First-principles data

We ran r2SCAN+rVV10 on Ta₈W (P3̄1m, #162) and found that its mass density is 17.10 g/cm^3, its energy relative to the most stable decomposition products is 15 meV atom⁻¹, its cohesive energy of the solid is 8.36 eV atom⁻¹ and its electronic density of states at the Fermi level N(E_F) is 1.08 per eV per atom. We ran an optimally tuned hybrid with spin-orbit coupling on Hg₅Cd₁₂GeSe₆S₁₂ (Cm, #8) and found that its theoretical VBM–CBM gap is 1.2 eV. When TeSeO₄ (Ima2, #46) is calculated with r2SCAN+rVV10, the E_ST(h⁺) is 0.48 eV and the self-trapped hole (STH) level above E_v is 1.36 eV. We ran DFT (r2SCAN) on Ba₆In₂O₈(O₂) (I4/m, #87) and found that its B_0 is 60 GPa. We ran hybrid DFT (HSE06) on AgBi4ReO10 (P-1) and found that its magnetic moment per atom is 0.0 Bohr magnetons per atom. We ran hybrid DFT (HSE06) on Ba7Sr6Hg(O2)14 (P-1) and found that its theoretical VBM–CBM gap is 3.3 eV. When AlTi₃O₈ (P4̄m2, #115) is calculated with r2SCAN+U (remark: the magnetic order is undecided), the magnetic moment per atom is 0.1 Bohr magnetons per atom. When full-Heusler Fe2NbAl (Fm-3m) is calculated with DFT (r2SCAN), the shear modulus is 149 GPa and the Young's modulus E is 367 GPa. We ran hybrid DFT (HSE06) on Gd2BeO4 (Pnma) and found that its maximum local magnetic moment is 6.87 μ_B, its spontaneous magnetization is 0.00 T and its min(E_non-FM) − E_FM is -3 meV per magnetic atom. We ran r2SCAN+U+rVV10 on Mo₂Tc₂O₁₃ (Cmc2₁, #36) and found that its mass density is 4.39 g/cm^3 and its energy relative to the most stable decomposition products is 35 meV atom⁻¹. When Pt₂SbP₃ (P2₁, #4) is calculated with r2SCAN+rVV10, the mass density is 9.67 g/cm^3, the energy relative to the most stable decomposition products is 121 meV atom⁻¹ and the cohesive energy of the solid is 4.87 eV atom⁻¹. We ran DFT (r2SCAN) on CaAuSb (P6₃mc, #186) and found that its enthalpy of formation is -0.9 eV atom⁻¹.